| crystal | functional | remark | adsorption Gibbs free energy ΔG_ads(T, p) at T = 200 °C and p = 10 Pa, harmonic approximation [eV] | adsorption Gibbs free energy ΔG_ads(T, p) at T = 300 °C and p = 10 Pa, harmonic approximation [eV] | adsorption Gibbs free energy ΔG_ads(T, p) at T = 400 °C and p = 10 Pa, harmonic approximation [eV] |
|---|---|---|---|---|---|
| MoOBr/Mo(321) | optB88-vdW//rev-vdW-DF2 | the same calculation in rev-vdW-DF2 missed its lab check on binding energies; some starts fell apart, so it may be short-lived | -5.45 | -5.16 | -4.86 |